crystal, space group, case, theory, result
LaTcO₂N, "P2₁2₁2₁, No. 19", -, DFT-r2SCAN, crystallographic density Dx 7.48 g/cm^3; formation energy ΔEcp relative to the most competing phases 69 meV/atom; E_coh 6.24 eV/atom; density of states at the Fermi level 0.28 per eV per atom
Y₂Te₃, "Cmcm, No. 63", non-spin-polarized, r2SCAN+rVV10, crystallographic density Dx 5.84 g/cm^3; E_coh 4.87 eV/atom